{"compound": "Sc(0001)/KCl(001) (rock salt type) interface", "method": "r2SCAN+rVV10 with HSE06 band edges", "electron barrier [eV]": 0.890}
{"compound": "P63/mmc Ti2InN(0001) on P-421m BaS3(100)", "method": "r2SCAN+rVV10", "remark": "this method failed a lab check: work of separation", "work of separation [J/m²]": 4.34}
{"compound": "F4̄3m LiZnN(110) on top of P4̄m2 AlInP₂(100) [zincblende (110)], lattice match 3", "method": "r2SCAN+rVV10 with HSE06 band edges", "valence offset (film less substrate) [eV]": 0.580, "conduction offset (film less substrate) [eV]": 0.292}
{"compound": "Au(110)/monolayer SnS₂", "method": "r2SCAN+rVV10 with HSE06 band edges", "remark": "this method failed a lab check: a barrier's change between two contacts, against spectra", "electron barrier [eV]": 0.183, "hole barrier [eV]": 2.28}
{"compound": "PbI₂/WSi₂N₄ vdW heterojunction", "method": "HSE06 with r2SCAN's spin-orbit shift", "calculated lower sheet's gap [eV]": 2.73, "calculated upper sheet's gap [eV]": 2.54}
{"compound": "Pm3̄m Cu₃Au(100)/P4/nmm LaSF(001) junction", "method": "r2SCAN+rVV10", "remark": "this method failed a lab check: work of separation", "work of separation [J/m²]": 1.46}
{"compound": "Fm-3m Al(100) on Pnnm PtO2(110)", "method": "r2SCAN+rVV10", "shortest distance across [Å]": 1.73, "interface dipole [eV]": -2.95}
{"compound": "P4mm PbTiO₃(100) on top of C2/m AlNbO₄(001)", "method": "r2SCAN+rVV10 with HSE06 band edges", "valence offset (film less substrate) [eV]": 1.40, "conduction offset (film less substrate) [eV]": -0.862}
{"compound": "Pm-3m KMnF3(111) on P63mc ZnO(11-20)", "method": "r2SCAN+rVV10", "work of separation [J/m²]": 1.07, "shortest distance across [Å]": 1.94, "interface dipole [eV]": -0.0397}
{"compound": "Pm3̄n V₃Si(110)/Fm3̄m PtIn₂(110) junction", "method": "r2SCAN+rVV10", "work of separation [J/m²]": 3.19, "shortest distance across [Å]": 2.59, "contact potential [eV]": -0.623}
{"compound": "Pm3̄m RbCaF₃(100) on top of P4₂/mnm MgH₂(100)", "method": "r2SCAN+rVV10 with HSE06 band edges", "valence offset (film less substrate) [eV]": -3.55, "conduction offset (film less substrate) [eV]": 0.290}
{"compound": "Fm3̄m Cs₂ZrCl₆(100) with a Fm3̄m TiN(100) overlayer", "method": "r2SCAN+rVV10 with HSE06 band edges", "remark": "this method failed a lab check: a barrier's change between two metals on one substrate", "electron barrier [eV]": 0.648, "hole barrier [eV]": 4.28}
{"compound": "Ag(111)/AlF₃(011̄2) (rhombohedral trifluoride type) interface", "method": "r2SCAN+rVV10", "spacing [Å]": 2.40}
{"compound": "Au(001)/SiO₂(101) (α-cristobalite structure) interface", "method": "r2SCAN+rVV10", "spacing [Å]": 2.54}
{"compound": "Fm3̄m Ag(100)/Cmc2₁ Y₃GaO₆(110) junction", "method": "r2SCAN+rVV10", "shortest distance across [Å]": 2.36, "interface dipole [eV]": 1.20}
{"compound": "PbSn0.25Ti0.75O3/PbZr0.25Ti0.75O3 on BiScO3(001)", "method": "a dielectric-dependent hybrid + spin-orbit coupling", "remark": "this method failed a lab check: barrier for electrons", "electron barrier from the first layer into the second [eV]": 0.0255}